{"compound": "Cu3 Mg1", "space_group": "R-3m, #166", "method": "EAM (force field)", "lowest optical phonon frequency at Γ (imaginary shown as negative) [cm-1]": 70.74}